{"compound": "a-SiO2 functionalized with OH at 4.1 groups/nm²", "system": "C atom (in a molecule with no bond to the surface; bonded to O and Co; one of 2 alike) of intact adsorbed CoCp(CO)2, surface coverage 0.69 nm⁻²", "method": "PBEsol ΔSCF on r2SCAN+rVV10 geometries", "remark": "its lab check passed, but had no case like this; one small patch, and a learned potential made the glass; the surface is metastable, as it has a lower form", "core-level C 1s binding energy (from the vacuum level of the adsorbate-free surface, calibrated to one measured line) [eV]": 292.55}
{"compound": "gaseous AlCl3(NH3)", "system": "name: amminetrichloroaluminium", "method": "ωB97M-V without VV10//ωB97X-D3(BJ)", "remark": "not checked against measurements", "mean static electronic polarizability [Å³]": 11.2}
{"compound": "aluminum-doped 4H-SiC (P6_3mc) containing 1.3×10²¹ cm⁻³ of substitutional Al_Si (2.78% of that sublattice)", "system": "neutral dopant in a periodic supercell, hexagonal site with 4 C neighbors, undoped r2SCAN lattice parameters, 3m site symmetry, without SOC", "method": "TASK on r2SCAN geometries", "remark": "not checked against measurements; another form is close in energy, and other methods may prefer it", "shift on doping of the lowest level into which the valence band edge splits [eV]": -0.436, "spectral weight of the lowest level into which the valence band edge splits [%]": 9, "shift on doping of the second-lowest level into which the valence band edge splits [eV]": 0.105, "spectral weight of the second-lowest level into which the valence band edge splits [%]": 90}
{"compound": "amorphous Al2O3/amorphous SiO2 heterostructure", "system": "O atom (bonded to 2 Al at 1.71 to 1.76 Å with an angle of 128°; 3.6 Å from the defect's centre; 3.6 Å into the amorphous Al2O3 from the interface) at an O vacancy (charge -2; 4.4 Å into the amorphous Al2O3 from the interface) in a stack", "method": "PBEsol ΔSCF on HSE06 geometries", "remark": "atoms' shifts narrowly missed their lab check; one small model of the interface; includes a wider rearrangement of the stack", "core-level O 1s binding-energy shift (relative to the mean line inside the amorphous Al2O3 without the defect) [eV]": -2.28, "initial-state part of the O 1s shift (relative to the mean line inside the amorphous Al2O3 without the defect) [eV]": -2.03, "final-state (screening) part of the O 1s shift (relative to the mean line inside the amorphous Al2O3 without the defect) [eV]": -0.25}
{"compound": "Ru(0001), with a quarter layer of O in hcp hollows (2×2)", "system": "C atom (bonded to O and Ru, and to 3 Ru of the surface; one of 3 alike) of intact adsorbed tricarbonyl(2,3-dimethylbutadiene)ruthenium, coverage 0.99 per nm²", "method": "r2SCAN+rVV10", "remark": "at best metastable, as a reacted form is lower", "bond length C-O [Å]": 1.24, "bond length C-Ru [Å]": 2.00, "shortest bond length C-Ru (to the surface) [Å]": 2.17, "longest bond length C-Ru (to the surface) [Å]": 2.22, "height above the adsorbate-free surface's top heavy atom [Å]": 0.5}
{"compound": "orthorhombic Pca2_1 HfO2 with La and Y on 6.25% and 6.25% of the cation sites and compensating V_O on 3.12% of the O sites", "system": "cell and ions relaxed to zero stress, single Hf28La2Y2O62 SQS cell", "method": "DFT-PBEsol", "remark": "not checked against measurements", "Hill bulk modulus [GPa]": 208, "Hill shear modulus [GPa]": 84}
{"compound": "SiH2(NHtBu)2 adsorbed on fluorinated wurtzite ZnO(10-10), with 11.9 F per nm²", "system": "molecularly adsorbed at 0.50 per nm²", "method": "r2SCAN+rVV10", "remark": "the surface is metastable, as it has a lower form; a bond of the surface opens", "net Bader charge on the adsorbate [e]": 0.27, "vacuum level shift on adsorption [eV]": -0.87}
{"compound": "dissociative attachment process e + CuH2 → H⁻ + CuH in the gas phase", "method": "B2GP-PLYP-D3(BJ)//ωB97X-D3(BJ)", "remark": "not checked against measurements", "thermochemical threshold energy at 0 K [eV]": 0.08}